LuHf2NbO8 (space group Cmm2, orthorhombic) by LDA => volume per atom 12.2 Å^3/atom
Sr2MgWO6 (space group I4/m) by PBE => volume per atom 12.8 Å^3/atom
GaAl6BN8 (space group P-42m, tetragonal) by PBE => volume per atom 10.1 Å^3/atom
NbSi7C8 (space group P3m1), -1.5% biaxial strain in the (0001) plane by PBEsol => volume per atom 10.5 Å^3/atom